Relaxed structures from a DFT study of Ge on Si's site next to vanadium (V, which isn't a vacancy) on Si's site in SiC (P63mc); 4H polytype, on the hexagonal site of Si and the quasi-cubic site of Si

They can include metastable forms, forms that only their symmetry keeps from distorting, and reference structures, such as a clean host or a free molecule. Many lattices were held, and may come from another functional. Learned potentials proposed many of the starting structures, and made any amorphous part.

A supercell with the defect (80 C, 1 Ge, 78 Si and 1 V atoms, net moment 1 μB), relaxed in HSE06:
160
Lattice="-6.1558 10.6622 0 7.6948 -2.6655 -10.0772 -12.3116 -5.3311 0" pbc="T T T"
Si 0.003 -5.327 -10.067
Si 6.156 -0.001 -10.075
Si -7.7 2.66 -10.066
Si -4.606 2.659 -10.069
Si -1.535 2.665 -10.076
C -6.157 -5.33 -8.171
C -3.073 -5.33 -8.19
C -7.702 -2.659 -8.197
C -4.612 -2.661 -8.196
C -1.538 -2.665 -8.187
C 1.538 -2.666 -8.189
C 4.615 -2.671 -8.197
C -9.238 0.002 -8.193
C -6.157 0.001 -8.188
C -3.077 0.001 -8.186
C -0.005 0.002 -8.191
C 3.068 0.004 -8.198
C -10.774 2.663 -8.191
C -7.698 2.664 -8.178
C -4.612 2.664 -8.18
C -1.538 2.666 -8.186
C 1.537 2.667 -8.189
C -6.153 5.335 -8.18
C -3.078 5.332 -8.187
C -0.001 5.332 -8.189
Si -4.604 -6.228 -7.565
Si -3.078 -3.553 -7.56
Si 0 -3.552 -7.555
Si -6.16 -3.532 -7.573
Si -7.699 -0.882 -7.564
Si -4.617 -0.886 -7.559
Si -1.542 -0.888 -7.558
Si 1.53 -0.889 -7.564
Si 4.595 -0.898 -7.573
Si -9.237 1.774 -7.554
Si -6.155 1.777 -7.556
Si -3.075 1.776 -7.554
Si -0.002 1.777 -7.558
Si 3.074 1.779 -7.562
Si -7.691 4.443 -7.554
Si -4.614 4.442 -7.556
Si -1.54 4.443 -7.558
Si 1.537 4.443 -7.559
Si -3.08 7.107 -7.558
Si -0.003 7.108 -7.56
C -7.785 -6.252 -5.702
C -3.08 -3.554 -5.664
C -9.243 -3.55 -5.664
C -6.174 -3.463 -5.7
C -10.777 -0.887 -5.663
C -7.705 -0.867 -5.673
C -4.615 -0.88 -5.663
C -1.549 -0.888 -5.663
C 1.508 -0.891 -5.672
C -12.315 1.777 -5.663
C -9.228 1.766 -5.662
C -6.154 1.779 -5.662
C -3.077 1.779 -5.659
C -0.006 1.777 -5.662
C -10.684 4.391 -5.679
C -7.676 4.442 -5.661
C -4.612 4.441 -5.661
C -1.54 4.442 -5.662
C -6.159 7.107 -5.661
C -3.085 7.1 -5.662
V -6.142 -5.334 -5.109
Si -7.711 -2.636 -5.05
Si 3.042 -0.004 -5.053
Si -4.614 -2.654 -5.039
Si -1.54 -2.663 -5.04
Si -9.238 0.001 -5.038
Si -6.158 0.005 -5.042
Si -3.079 0.005 -5.038
Si -0.015 0.002 -5.041
Si -10.765 2.644 -5.033
Si -7.691 2.665 -5.039
Si -4.615 2.667 -5.039
Si -1.54 2.668 -5.038
Si 1.533 2.668 -5.04
Si -9.205 5.333 -5.034
Si -6.145 5.332 -5.038
Si -3.077 5.329 -5.038
Si -0.002 5.331 -5.039
Si -4.623 7.997 -5.042
Si -1.548 7.992 -5.039
C -9.292 -5.365 -3.174
C -7.694 -2.603 -3.173
C -6.152 0.009 -3.152
C -7.692 2.664 -3.15
C -4.624 7.988 -3.151
C -10.773 -2.667 -3.148
C -4.616 -2.665 -3.15
C -12.311 -0.002 -3.148
C -9.236 0.003 -3.149
C -3.081 0 -3.148
C -0.014 -0.001 -3.15
C -13.851 2.664 -3.149
C -10.763 2.65 -3.145
C -4.614 2.668 -3.149
C -1.539 2.665 -3.148
C -12.231 5.287 -3.132
C -9.212 5.33 -3.146
C -6.149 5.328 -3.15
C -3.076 5.33 -3.148
C -7.696 7.995 -3.15
Si -10.789 -4.446 -2.521
Ge -7.692 -4.446 -2.532
Si -12.312 -1.778 -2.519
Si -9.237 -1.765 -2.52
Si -6.149 -1.763 -2.523
Si -3.077 -1.776 -2.521
Si -13.849 0.887 -2.52
Si -10.768 0.883 -2.517
Si -7.694 0.889 -2.521
Si -4.616 0.893 -2.521
Si -1.544 0.89 -2.519
Si -15.399 3.542 -2.523
Si -12.297 3.532 -2.516
Si -9.228 3.552 -2.519
Si -6.154 3.554 -2.522
Si -3.075 3.555 -2.519
Si -10.744 6.219 -2.515
Si -7.683 6.219 -2.518
Si -4.616 6.216 -2.522
Si -6.158 8.884 -2.522
C -10.771 -4.444 -0.624
C -12.31 -1.778 -0.621
C -9.23 -1.779 -0.623
C -6.154 -1.778 -0.625
C -13.849 0.888 -0.624
C -10.768 0.886 -0.623
C -7.693 0.888 -0.624
C -4.616 0.889 -0.625
C -1.539 0.889 -0.621
C -12.308 3.546 -0.617
C -15.388 3.554 -0.625
C -9.233 3.555 -0.623
C -6.157 3.555 -0.626
C -3.076 3.554 -0.621
C -13.847 6.217 -0.561
C -10.763 6.222 -0.617
C -7.69 6.22 -0.622
C -4.617 6.22 -0.626
C -9.232 8.884 -0.626
C -6.156 8.885 -0.626
Si -10.77 -2.667 -0.004
Si -12.309 0 -0.005
Si -9.232 -0.002 -0.001
Si -6.156 -0.001 -0.003
Si -3.079 -0.003 -0.006
Si -0.001 -0.003 -0.004
Si -13.85 2.663 -0.001
Si -10.77 2.662 0.001
Si -7.696 2.665 -0.004
Si -4.621 2.666 -0.007
Si -6.155 5.331 -0.002
Si -3.08 5.332 -0.007
Si -10.771 7.996 0
Si -7.695 7.996 -0.002
Si -4.619 7.996 -0.005
